half-Heusler HfRhSb [F-43m] / LDA / volume 19.7 Å³/atom
V5Ni [P2/m, monoclinic], +1% biaxial strain in the (001) plane / PBEsol (remark: doubtful: it relaxed to a cell whose proportions differ from the given one's by over 8%) / volume 12.6 Å³/atom